First-principles data

In4AuAg2 (#12)
functional: AM05
remark: doubtful: it includes the strain energy of another functional's geometry
E_f: -0.06 eV per atom

Mg2Sr3P4 (#12)
functional: LDA
remark: doubtful: it includes the strain energy of another functional's geometry
E_f: -1.05 eV per atom

GaZn2Lu (#63)
functional: mBEEF
remark: doubtful: it includes the strain energy of another functional's geometry
E_f: -0.45 eV per atom

GaCrZrC (#156)
functional: r²SCAN+rVV10
E_f: -0.43 eV per atom

SnBi2PtO6 (#146)
functional: r2SCAN
E_f: -1.00 eV per atom

AlV3N2 (#194)
functional: MS0
remark: doubtful: it includes the strain energy of another functional's geometry
E_f: -0.85 eV per atom

Pt2WS4Se2 (#156)
functional: vdW-DF-cx
remark: doubtful: it includes the strain energy of another functional's geometry
E_f: -0.50 eV per atom

ordered In0.6Al0.4P0.8As0.2 (#44)
functional: HSE06
remark: doubtful: it includes the strain energy of another functional's geometry
E_f: -0.46 eV per atom